Crystal, Space group, System, Functional, Result
YScO3, Pnma, "Fe substituting for Sc, 25% Fe", PBEsol+DMFT, long-time d-shell moment in the paramagnet (maximum over sites) 4.695 Bohr magnetons; largest equal-time local magnetic moment of any d shell 4.724 Bohr magnetons
1T-NbS2, -, -, PBEsol+DMFT, long-time d-shell moment in the paramagnet (maximum over sites) 0.173 Bohr magnetons; largest equal-time local magnetic moment of any d shell 1.675 Bohr magnetons; m*/m_band 1.115
Ni2Sn3, -, "(0001)-oriented film, thickness ~12 Å, Ge replacing the outermost Sn atoms", PBEsol+DMFT, long-time d-shell moment in the paramagnet (maximum over sites) 0.050 Bohr magnetons; largest equal-time local magnetic moment of any d shell 0.990 Bohr magnetons; m*/m_band 1.170
Ni3O4, Cmmm, "neutral O vacancy (5-fold site), 28-atom cell", PBEsol+DMFT, long-time d-shell moment in the paramagnet (maximum over sites) 1.840 Bohr magnetons; largest equal-time local magnetic moment of any d shell 1.888 Bohr magnetons